Computed values

r²SCAN gives Sc2Pd3Ag (P4mm) (+1% biaxial strain in the (001) plane) an electronic density of states near the Fermi level (within about 0.2 eV) of 0.560 states/eV per atom, a strain energy of 1.492 meV atom⁻¹ and an average of the two in-plane principal stresses (tension taken as positive) of 1.497 GPa.

CHGNet 0.3.0+D3(BJ) (machine-learned potential) gives wolframite InTaO4 (under biaxial strain of +2% in the (010) plane, other dimensions fixed) a strain energy of 10.61 meV atom⁻¹ and an average of the two in-plane principal stresses (tension taken as positive) of 6.627 GPa.

LDA predicts that Li9BiSb2 (Immm) (+1.5% biaxial strain in the (001) plane) has a hole conductivity effective mass (directional harmonic mean) of 0.265 m_0.

PBEsol predicts that CeNi2In (Fm-3m) (at the lattice parameters of CeAu2In) has a net magnetic moment μ of 0.00 μ_B/atom.

HSE06 gives hexagonal Tb2O3 (under biaxial strain of +2% in the (0001) plane, other dimensions fixed) a largest local magnetic moment (spin contribution) of 5.889 Bohr magnetons.

HSE06 predicts that La3NiO (Pm-3m) (remark: doubtful: it includes the strain energy of another functional's geometry) has an E_form of -1.04 eV atom⁻¹.

LDA predicts that Pt2FeCo (Imm2) has an electronic density of states near the Fermi level (within about 0.2 eV) of 1.162 states/eV per atom, an average v_F of 2.367 10⁵ m/s, a spin polarisation near the Fermi level of -51.29 % and a largest local magnetic moment (spin contribution) of 2.802 Bohr magnetons.

r²SCAN gives Sr3BiO6 (R-3) (-1% uniaxial strain along [0001]) an a-axis length of 6.234 Å, a lattice parameter c of 14.65 Å, a mass density of 5.735 g/cm³, an average nearest-neighbor distance ⟨d_NN⟩ of 2.213 Å, a shortest Bi–neighbor distance in the first coordination shell of 2.100 Å and a maximum first-shell Bi–neighbour separation r_max of 2.100 Å.

LDA gives Sn4PbAs2 (P1) an electronic density of states near the Fermi level (within about 0.4 eV) of 0.267 states/eV per atom.

PBEsol predicts that MnCoAl2 (P4/mmm) has an E_form of -0.40 eV atom⁻¹.

PBEsol predicts that CaLaSn4 (F-43m) has an atomic volume of 27.8 Å^3/atom.

Tersoff (force field) gives zinc-blende Si0.5Ge0.5 an atomic volume of 21.3 Å^3/atom.

PBEsol predicts that BaTa4C6 (P4/mmm) (+1% [110] uniaxial strain) has an electronic density of states near the Fermi level (within about 0.4 eV) of 0.549 states/eV per atom, a strain energy of 0.409 meV atom⁻¹ and a uniaxial stress (tension positive) of 0.940 GPa.

HSE06 predicts that ordered Rb0.5Na2.5As (Immm) ((010)-plane biaxial strain: +0.5%) has a theoretical lowest direct band-gap energy E_dir of 0.357 eV, a strain energy of 0.400 meV atom⁻¹ and an average of the two in-plane principal stresses (tension taken as positive) of 0.183 GPa.

r²SCAN gives Cu4MnTe4 (I-42m) an electronic density of states near the Fermi level (within about 0.2 eV) of 0.457 states/eV per atom, a spin polarisation near the Fermi level of 26.19 %, an isotropic shear modulus μ (Hill approximation) of 20.95 GPa, a Young's modulus E in the Hill approximation of 55.92 GPa, a stiffness matrix element C11 of 72.84 GPa and a stiffness matrix element C12 of 47.14 GPa.

vdW-DF-cx predicts that SnSc2Te4 (R3m) has an electronic density of states near the Fermi level (within about 0.2 eV) of 0.220 states/eV per atom and a total-energy difference E − E_I-4m2 of -76.71 meV atom⁻¹.